{"compound": "layered Ruddlesden-Popper perovskite Sr₃Zr₂O₇", "system": "stress-free", "method": "HSE06 on r²SCAN+rVV10 geometries", "remark": "not checked against measurements", "energy relative to 2 perovskite SrZrO3 + 1 rock-salt SrO [meV per formula unit]": 48.8}
{"compound": "cubic Co1 Si1", "space_group": "P2₁3", "system": "free-standing 0.66 nm thick (100) film, 12 atomic layers, both faces Co/Si-terminated and cut 0.87 Å above the next Co/Si layer, with 5.2 O atoms/nm² adsorbed in an ordered layer on the top face, 300 K, current along the more conductive in-plane <100> axis", "method": "PBEsol on rescaled r²SCAN geometries", "remark": "not checked against measurements", "ballistic conductance per width [G₀/nm]": 2.75, "ballistic conductance per cross-sectional area [×10¹⁵ S/m²]": 0.324, "ratio to the bulk's ballistic conductance per area": 4.28, "ratio to the bulk's conductivity (at the same constant relaxation time)": 3.17, "share of the ballistic conductance in the majority spin channel [%]": 60}